DFT results

When a single Ru atom adsorbed on the Cu(110) surface at a biaxial tensile strain of 3% is calculated with GGA-PBEsol (remark: the same calculation in r2SCAN+rVV10 missed its lab check on metal adatoms; the adatom is metastable, as it's lower once it enters or rearranges the surface), the atomic adsorption energy with respect to the isolated atom (negative means binding) is -5.090 eV.